First-principles data

At the r2SCAN level, GePN3 (Amm2) (on the lattice of SnPN3) (remark: without LO-TO splitting) shows a highest zone-center phonon frequency of 903 cm⁻¹. According to PBE, Sr2HfRuO6 (strontium hafnium ruthenium oxide) (I4/m) ([110], [001] shear strain component = +1.12%) has a net magnetic moment of 0.20 μB per atom. At the LDA level, InPO3 (R3m) (-0.75% uniaxial strain along [11-20]) shows a calculated smallest direct gap of 1.075 eV. According to HSE06, GeSnS3Se (P3m1) has a calculated smallest direct gap of 1.350 eV.